When ordered Hg0.5Zn0.5S(100) surface (Pna21) (10.2 Å thick film) is calculated with HSE06, the calculated smallest direct gap is 2.136 eV.
We ran r²SCAN on a (11-20) film of CdInPSe (about 8 Å thick (on the ordered crystal's own axes), with Sb for the outermost P) and found that its calculated smallest direct gap is 1.578 eV.